DFT results

Calculations on LaNi2As2 (space group P4/nmm) (under biaxial strain of -3.6% in the (001) plane, other dimensions fixed) with DFT-PBE yield a ⟨d_NN⟩ of 2.521 Å, a minimum distance from Ni to its nearest neighbors of 2.357 Å and a largest Ni–ligand distance in the first coordination shell of 2.395 Å.

With rev-vdW-DF2, we obtain for V4SeTe7 (space group P3m1) (using the Mo4SeTe7 cell parameters) a ⟨d_NN⟩ of 2.663 Å and a mean distance d_avg of the 6 nearest atoms from the V site of 2.673 Å.

With DFT-PBE, we obtain for Ge5Sn3 (space group P3m1) (-3% biaxial strain in the (11-20) plane, other dimensions held) a ⟨d_NN⟩ of 2.527 Å, a minimum distance from Ge to its nearest neighbors of 2.436 Å and a largest Ge–ligand distance in the first coordination shell of 2.629 Å.

Calculations on Sc2InN3 (space group C2/m) (shear strain of +1.5% between the [001] and [010] directions) with DFT-PBEsol yield a ⟨d_NN⟩ of 2.229 Å, a minimum distance from N to its nearest neighbors of 2.193 Å and a largest N–ligand distance in the first coordination shell of 2.326 Å.